Computed values

a-InGaZnO (In:Ga:Zn = 1:3:2), O atom (bonded to 1 In and 2 Ga; 3.78 Å from the defect) at an O vacancy holding two H (charge +2; as one H on metal and a hydroxyl; the missing O was bonded to 2 In and 1 Ga; nearest metals Ga at 1.9 Å, In at 2.1 Å, In at 2.2 Å, Ga at 3.2 Å and Ga at 3.2 Å)
functional: HSE06 on r²SCAN geometries
remark: such values missed their lab check; a learned potential made the glass
¹⁷O quadrupolar coupling constant C_Q: 5.36 MHz

a-InGaZnO (In:Ga:Zn = 3:1:2), O atom (bonded to 3 In and 1 Ga at 1.98 to 2.17 Å), defect-free, melt-quenched sample 4
functional: HSE06 on r²SCAN geometries
remark: such values missed their lab check; a learned potential made the glass
¹⁷O quadrupolar coupling constant C_Q: 1.96 MHz

amorphous form of In2O3, O atom (bonded to 4 In; 2.82 Å from the defect) at interstitial H (charge -1; as H on metal; nearest metals In at 1.8 Å, In at 1.9 Å, In at 3.2 Å, In at 3.3 Å and In at 3.4 Å)
functional: LAK on r²SCAN geometries
remark: such values missed their lab check; a learned potential made the glass; usually not the lowest form at this charge; includes a lasting rearrangement of the glass
¹⁷O quadrupolar coupling constant C_Q: 3.59 MHz

a-InGaZnO4 (cooling rate 3 K/ps), O atom (bonded to 3 In and 1 Zn; 3.40 Å from the defect) at interstitial H (charge -1; as a hydroxyl; nearest metals In at 2.5 Å, In at 2.5 Å, In at 2.7 Å, Zn at 2.8 Å and Zn at 2.8 Å)
functional: LAK on r²SCAN geometries
remark: such values missed their lab check; a learned potential made the glass; it may ionize in a larger cell; metals trap two of the electrons, and in HSE06 such forms are almost never as stable as charge +1; includes a lasting rearrangement of the glass
¹⁷O quadrupolar coupling constant C_Q: 1.85 MHz

a-InGaZnO (In:Ga:Zn = 1:1:2), O atom (bonded to 2 In and 1 Ga at 1.84 to 2.06 Å), defect-free, melt-quenched sample 2
functional: DFT (r2SCAN)
remark: such values missed their lab check; a learned potential made the glass
¹⁷O quadrupolar coupling constant C_Q: 6.29 MHz
asymmetry parameter of the nuclear quadrupole interaction: 0.52

amorphous In-Zn oxide (In:Zn = 1:1), O atom (bonded to 2 In and 2 Zn; 2.25 Å from the defect) at an O vacancy holding two H (charge +2; as one H on metal and a hydroxyl; the missing O was bonded to 4 In; nearest metals In at 1.9 Å, In at 2.2 Å, In at 2.3 Å, In at 2.3 Å and Zn at 3.5 Å)
functional: LAK on r²SCAN geometries
remark: such values missed their lab check; a learned potential made the glass
¹⁷O quadrupolar coupling constant C_Q: 4.34 MHz

amorphous form of Ga2O3, O atom (bonded to 3 Ga; 2.90 Å from the defect) at an O vacancy (charge 0; the missing O was bonded to 4 Ga; nearest metals Ga at 1.4 Å, Ga at 2.0 Å, Ga at 2.1 Å, Ga at 2.2 Å and Ga at 3.4 Å)
functional: DFT (r2SCAN)
remark: such values missed their lab check; a learned potential made the glass
¹⁷O quadrupolar coupling constant C_Q: 4.83 MHz
asymmetry parameter of the nuclear quadrupole interaction: 0.56

amorphous ternary oxide containing indium and gallium in a mole ratio of 2 to 1, O atom (bonded to 3 In; 3.23 Å from the defect) at an O vacancy holding one H (charge -1; as H on metal; the missing O was bonded to 3 In and 1 Ga; nearest metals In at 1.7 Å, Ga at 2.2 Å, In at 2.2 Å, Ga at 2.5 Å and Ga at 3.5 Å)
functional: DFT (r2SCAN)
remark: such values missed their lab check; a learned potential made the glass; metals trap two of the electrons, and in HSE06 such forms are almost never as stable as charge +1
¹⁷O quadrupolar coupling constant C_Q: 5.00 MHz
asymmetry parameter of the nuclear quadrupole interaction: 0.38